an isolated platinum adatom on the (110) surface of tantalum subjected to 3% tensile biaxial strain was studied in r²SCAN+rVV10 (remark: the program warned about an electronic state), where its shortest distance to an Ta atom at the transition state of the lowest-barrier hop equals 2.48 Å, its elevation above the unadsorbed surface's outermost atom at the activated state of the easiest hop equals 1.89 Å, its Bader charge at the saddle point for the most favorable hop equals -1.04 e and its adatom local spin magnetic moment, magnitude, by Hirshfeld analysis at the saddle of the minimum-barrier hop equals 0.00 μB.